Calculated properties

When the transition state in the aqueous cleavage of the Si-Br bond of Si(SiH3)3-Br (a cluster model of silicon after a halogen's etch) by HF (no further explicit waters, etchant at 1 mol/L, direct path with no adduct; at this point: Si-F forms, Si-Br breaks and H transfer) is calculated with ωB97M-V/SMD//B3LYP-D4, the Si(central)–Br(leaving) Wiberg index is 0.32, the central Si atomic charge (IAO) is 0.30 e, the IAO atomic charge on the departing Br atom is -0.54 e and the Wiberg bond order of the Si–F bond being formed is 0.20.
We ran ωB97M-V/SMD//B3LYP-D4 on the intermediate in the aqueous cleavage of the Si-Br bond of Si(SiH3)3-Br (a cluster model of silicon after a halogen's etch) by acid hydrolysis with H3O⁺ (3 further explicit waters, etchant at 1 mol/L, associative path; at this point: adduct) and found that its Si(central)–Br(leaving) Wiberg index is 0.37, its central Si atomic charge (IAO) is 0.28 e, its IAO atomic charge on the departing Br atom is -0.62 e and its Si-O Wiberg bond order (new bond) is 0.38.